Computed values

* CdSnSe₂ (P4/mmm), at the lattice parameters of CdHgSe₂: BEEF-vdW calculated band gap 0.0 eV
* SnSi₅C₆ (P-4m2): M11 calculated band gap 6.7 eV